Task: estimate the r2SCAN with HSE06 band edges result for Ru₂Si deposited on InAs (100) (remark: this method failed a lab check: a barrier's change between two contacts on one III–V crystal; this method failed a lab check: a barrier's change between two nitrides or other such compounds on Si or Ge).
Answer: n-type barrier height -0.530 eV and p-type barrier height 0.779 eV

Task: estimate the r2SCAN+rVV10 result for RbNdO₂ (0001) with a SrF₂ (111) overlayer.
Answer: ideal work of separation 0.153 J/m2, shortest interatomic distance across the interface 3.00 Å and interface dipole potential 0.371 eV

Task: estimate the r2SCAN with HSE06 band edges result for IrOs deposited on HfSiO₄ (remark: a learned potential made the glass; doubtful).
Answer: p-type barrier height 3.73 eV

Task: estimate the r²SCAN result for TiTa2V2C3 (space group R-3m).
Answer: magnetization M 0.00 Bohr magnetons per atom